* V5S4 in I4/m: DFT-r2SCAN formation energy -1.06 eV atom⁻¹
* GaInCu₂Se₂O₂ in No. 42: DFT-r2SCAN formation energy -0.76 eV atom⁻¹